Simulation summary

HSE06 hybrid DFT gives Ba5PN5 (C2/m, #12) a calculated band gap of 0.00 eV.

HSE06 hybrid DFT predicts that Cu3CoSe4 (P-43m, #215) has a calculated band gap of 0.00 eV.